Simulation summary

When the gas-phase dissociative ionization e⁻ + GeH2(NHMe2) → GeH(NHMe2)⁺ + H + 2 e⁻ is calculated with ωB97M-V//ωB97X-D3(BJ) (remark: not checked against measurements), the thermodynamic threshold (T = 0 K) is 9.03 eV. When the gas-phase dissociative electron attachment e⁻ + ZnEt(NCO) → Zn(NCO)⁻ + C2H5 is calculated with CCSD(T)//ωB97X-D3(BJ) (remark: not checked against measurements), the thermodynamic threshold (T = 0 K) is 0.92 eV. We ran CCSD(T)//ωB97X-D3(BJ) on the NiI + O⁻ channel of DEA to gaseous NiOI (remark: not checked against measurements) and found that its thermodynamic threshold (T = 0 K) is 1.88 eV. When the gas-phase DI channel e⁻ + NFCl2 → 2e⁻ + NFCl⁺ + Cl is calculated with B2GP-PLYP-D3(BJ)//ωB97X-D3(BJ) (remark: not checked against measurements), the thermodynamic threshold (T = 0 K) is 12.11 eV. We ran r2SCAN-D4//ωB97X-D3(BJ) on the gas-phase dissociative ionization e⁻ + Al(iPr)2 → Al(iPr)⁺ + iPr + 2 e⁻ (remark: not checked against measurements) and found that its thermodynamic threshold (T = 0 K) is 8.52 eV. When the gas-phase DI channel e⁻ + CrOF → 2e⁻ + CrF⁺ + O is calculated with CCSD(T)//ωB97X-D3(BJ) (remark: not checked against measurements; some of this molecule's thresholds have a large triples correction), the thermodynamic threshold (T = 0 K) is 13.37 eV. We ran CCSD(T)//ωB97X-D3(BJ) on the gas-phase DI channel e⁻ + OsI3 → 2e⁻ + OsI2⁺ + I (remark: not checked against measurements) and found that its thermodynamic threshold (T = 0 K) is 10.59 eV. When the gas-phase electron-impact dissociative ionization PtBr3 + e⁻ → Br⁺ + PtBr2 + 2e⁻ is calculated with B2GP-PLYP-D3(BJ)//ωB97X-D3(BJ) (remark: not checked against measurements), the thermodynamic threshold (T = 0 K) is 13.39 eV. We ran PBE0-D3(BJ)//ωB97X-D3(BJ) on the gas-phase dissociative electron attachment e⁻ + MoCpMe → MoCp⁻ + CH3 (remark: not checked against measurements) and found that its thermodynamic threshold (T = 0 K) is 2.02 eV. We ran B2GP-PLYP-D3(BJ)//ωB97X-D3(BJ) on the CHClBr + F⁻ channel of DEA to gaseous CHFClBr (remark: not checked against measurements) and found that its thermodynamic threshold (T = 0 K) is 1.16 eV. We ran PBE0-D3(BJ)//ωB97X-D3(BJ) on the gas-phase EI fragmentation pathway SbH2(SH) + e⁻ → [SbH2]⁺ + SH + 2e⁻ (remark: not checked against measurements) and found that its thermodynamic threshold (T = 0 K) is 11.26 eV. We ran ωB97M-V//ωB97X-D3(BJ) on the gas-phase dissociative ionization e⁻ + GeCl3(StBu) → GeCl3⁺ + StBu + 2 e⁻ (remark: not checked against measurements) and found that its thermodynamic threshold (T = 0 K) is 11.56 eV. We ran B2GP-PLYP-D3(BJ)//ωB97X-D3(BJ) on ion-pair dissociation of gaseous Zn(OAc) into Zn⁺ and OAc⁻ by electron impact (remark: not checked against measurements) and found that its thermodynamic threshold (T = 0 K) is 8.18 eV. When the gas-phase dissociative ionization e⁻ + 4-CF3C6H4NH2 → C7H5F3N⁺ (SMILES [NH]c1ccc(C(F)(F)F)cc1) + H + 2 e⁻ (parent molecule: 4-(trifluoromethyl)aniline) is calculated with r2SCAN-D4//ωB97X-D3(BJ), the thermodynamic threshold (T = 0 K) is 12.36 eV. We ran CCSD(T)//ωB97X-D3(BJ) on the gas-phase dissociative ionization e⁻ + MePO3H2 → CH3PO2OH⁺ (rearranged) + H + 2 e⁻ (parent molecule: methylphosphonic acid) (remark: not checked against measurements) and found that its thermodynamic threshold (T = 0 K) is 12.63 eV. We ran r2SCAN-D4//ωB97X-D3(BJ) on the gas-phase dissociative ionization e⁻ + TaCl3(OiPr) → TaCl2(OiPr)⁺ + Cl + 2 e⁻ (remark: not checked against measurements) and found that its thermodynamic threshold (T = 0 K) is 11.01 eV.